Computed values

HSE06 gives LuScAl2O6 (space group Pmn2_1, orthorhombic) a calculated Eg^dir of 6.95 eV.
HSE06 predicts that lead zirconate titanate 50/50 (space group P4mm, tetragonal) has a calculated Eg^dir of 3.94 eV.
HSE06 gives Ba4SrO5 (space group Cmcm, orthorhombic) a calculated Eg^dir of 3.45 eV, a density of 5.84 g/cc and an energy relative to competing phases of 18 meV per atom.
HSE06 gives rhombohedral samarium oxide fluoride (remark: 4f levels left out) a calculated Eg^dir of 6.24 eV.
HSE06 gives thoreaulite (SnTa2O6) a calculated Eg^dir of 3.09 eV and a calculated energy gap including spin-orbit interaction of 3.03 eV.
HSE06 gives Zn2CoS3 (space group I-4m2, tetragonal) a calculated Eg^dir of 3.34 eV.
HSE06 predicts that BiTa3S6 (space group P6_322, hexagonal) has a calculated Eg^dir of 0.20 eV and a density of 7.65 g/cc.
HSE06 gives barium tetragermanate (space group P321, trigonal) a calculated Eg^dir of 5.22 eV, a calculated energy gap including spin-orbit interaction of 5.22 eV, a density of 5.08 g/cc and an energy relative to competing phases of -44 meV per atom. When BaGe4O9 (hexagonal) is measured, the density is 5.09 g/cm³.
HSE06 predicts that BaCa4Se5 (space group R-3m) has a calculated Eg^dir of 3.45 eV.
r2SCAN gives Ba4Fe4O11 (space group I4/mmm, tetragonal) a calculated Eg^dir of 1.32 eV.
HSE06 gives CsBC5 (space group P-6m2, hexagonal) a calculated Eg^dir of 0.86 eV, a density of 3.38 g/cc and an energy relative to competing phases of 43 meV per atom.
HSE06 predicts that Zn4H2SCl4 (space group Cmc2_1, orthorhombic) has a calculated Eg^dir of 5.29 eV and a density of 2.71 g/cc.
r2SCAN+rVV10 predicts that Ba2SnSbO6 (space group I4/mmm, tetragonal) has a calculated Eg^dir of 1.71 eV.
HSE06 gives Sn3Ge4Si (space group Pmn2_1, orthorhombic) a calculated Eg^dir of 0.36 eV.
HSE06 gives bismuth scandium oxide (space group Pna2_1, orthorhombic) a calculated Eg^dir of 4.35 eV, a density of 7.43 g/cc and an energy relative to competing phases of 46 meV per atom.
HSE06 predicts that BaCeSb2 (space group R-3m, rhombohedral) has a calculated Eg^dir of 1.09 eV.
HSE06 predicts that KP3 (space group R3) has a calculated Eg^dir of 2.78 eV, a density of 1.69 g/cc and an energy relative to competing phases of 40 meV per atom.
HSE06 predicts that NaInBiSb3 (space group Pnma, orthorhombic) has a calculated Eg^dir of 0.67 eV.
HSE06 predicts that Ag5Mn4Ga5CrTe15 (space group Cm, monoclinic) has a calculated Eg^dir of 1.13 eV, a density of 5.42 g/cc and an energy relative to competing phases of 46 meV per atom.
HSE06 gives Al5SbTe2 (space group I-42m, tetragonal) a calculated Eg^dir of 1.17 eV.
HSE06 predicts that Ba2ThTe4 (space group Pbam) has a calculated Eg^dir of 1.96 eV.
HSE06 gives RuAsP (space group Pmn21) a calculated Eg^dir of 1.68 eV.
HSE06 predicts that AcHO (space group F-43m) has a calculated Eg^dir of 5.04 eV.
HSE06 gives DySi3O (space group P2_1/m, monoclinic) (remark: 4f levels left out) a calculated Eg^dir of 1.33 eV.
HSE06 predicts that aluminium titanate (space group Pnnm, orthorhombic) has a calculated Eg^dir of 5.67 eV, a density of 3.24 g/cc and an energy relative to competing phases of 89 meV per atom. Experiment gives Al2TiO5 (Cmcm) a density of 3.68 g/cm³ (theoretical full density).
HSE06 gives Tl5SrTiNbSe8 (space group Pc, monoclinic) a calculated Eg^dir of 2.45 eV and a calculated energy gap including spin-orbit interaction of 2.25 eV.
HSE06 gives K5Cu7O6 (space group Immm, orthorhombic) a calculated Eg^dir of 2.33 eV, a density of 3.48 g/cc and an energy relative to competing phases of 50 meV per atom.
HSE06 predicts that TiTa2O4N2 (space group P4_2/mnm, tetragonal) has a calculated Eg^dir of 2.89 eV.
HSE06 predicts that LiAgTiO3 (space group R3c) has a calculated Eg^dir of 3.92 eV, a calculated energy gap including spin-orbit interaction of 3.75 eV, a density of 5.30 g/cc and an energy relative to competing phases of 275 meV per atom.
HSE06 gives magnesium tetraphosphide (space group P2_1/c, monoclinic) a calculated Eg^dir of 1.32 eV.
HSE06 predicts that Pb2Al2O5 (space group Pbcn, orthorhombic) has a calculated Eg^dir of 4.30 eV, a density of 6.37 g/cc and an energy relative to competing phases of 39 meV per atom. Experiment gives Pb2Al2O5 (cubic) a density of 6650 kg/m³.
HSE06 predicts that brookite (titania) has a calculated Eg^dir of 3.91 eV, a density of 4.16 g/cc and an energy relative to competing phases of 17 meV per atom. When TiO2 (Pbca) is measured, the band gap is 3.2 eV (brookite, direct) and the density is 4.119 g/cm³ (brookite, X-ray density).